[r²SCAN+rVV10] Ta(110) with 0.8×10¹⁴ cm⁻² F adsorbed on the terrace, etch step *TaF3 + *F → TaF4(g) (the Ta is an adatom, and takes F from the terrace), simulation cell with a 1.23 nm² cross-section parallel to the surface: Bader charge of the reacting F atom at the transition state = -0.80 e